Calculated properties

BF3 adsorbed on amorphous SiO2 with 4.1 OH per nm², coverage 0.69 per nm², reacted: split into BF2 (on O) and F (on Si), 1 B-F bond opened / ωB97M-V//r2SCAN+rVV10 (remark: the same calculation in r2SCAN+rVV10 missed its lab check; one small patch, and a learned potential made the glass; the surface is metastable, as it has a lower form; other products may be lower) / adsorption energy with surface reaction, referenced to the gas-phase molecule (exothermic negative): -1.43 eV
Si(100)-(2×1) with one H on each dimer atom and adsorbed CF3, coverage 0.85 per nm², reacted: split into CF2 (on Si) and F (on Si), 1 C-F bond opened / ωB97M-V//r2SCAN+rVV10 (remark: not checked against measurements; other products may be lower) / adsorption energy with surface reaction, referenced to the gas-phase molecule (exothermic negative): -1.81 eV
adsorption system of SiCl2 on hydroxylated HfO2(-111) (monoclinic phase), 2.3 terminal and 2.3 bridging OH nm^-2, coverage 0.76 per nm², reacted: split into SiCl (on Hf and O) and Cl (on Hf), 1 Si-Cl bond opened / HSE06-D3//r2SCAN+rVV10 (remark: not checked against measurements; other products may be lower) / adsorption energy with surface reaction, referenced to the gas-phase molecule (exothermic negative): -3.28 eV